Calculated properties

Crystal & Case & Method & Remark & Result \\
\hline
amorphous InGaZnO4 of low density (4.75 g/cm³) & O atom (bonded to 3 In; 2.87 Å from the defect) at interstitial H (charge -1; as a hydroxyl; nearest metals Zn at 2.3 Å, Ga at 2.3 Å, In at 2.6 Å, In at 2.8 Å and In at 2.8 Å) & LAK on r2SCAN geometries & such values missed their lab check; a learned potential made the glass; it may ionize in a larger cell; metals trap two of the electrons, and in HSE06 such forms are almost never as stable as charge +1; includes a lasting rearrangement of the glass & ¹⁷O quadrupolar coupling constant C_Q 5.43 MHz \\
amorphous SiO$_2$ surface with an OH density of 4.1 nm⁻² & Mo(CO)6 adsorbed on a full inhibitor layer of 1,2,4-triazole (bound by triazole + OH* → C2H2N3* + H2O; 3.4 per nm²), 10 Pa gas pressure, 1.45 nm² cell & transition-state theory on HSE06-D3(BJ)//r2SCAN+rVV10 & not checked against measurements; one patch of a glass that a learned potential made; the slab has a lower form; with estimated vibrations & common logarithm of the fraction of sites occupied by the intact molecule at equilibrium at 250 °C, disregarding reactions -7.3 \\